Simulation summary

Task: estimate the B3PW91 result for CdAlAsSe [R3m, #160] (under biaxial strain of -1% in the (0001) plane).
Answer: calculated smallest valence-to-conduction band gap at the same k-point 2.273 eV

Task: estimate the DD-r²SCANH result for Sr2CdSb2 [Cmc21].
Answer: calculated smallest valence-to-conduction band gap at the same k-point 1.451 eV

Q: What does r2SCAN meta-GGA give for BaMgTe2 [R3m, #160]?
A: The calculated smallest valence-to-conduction band gap at the same k-point is 2.119 eV.

Q: What does HSE06 hybrid DFT give for ordered MoSe1.25Te0.75 [P3m1, #156]?
A: The calculated smallest valence-to-conduction band gap at the same k-point is 0.755 eV.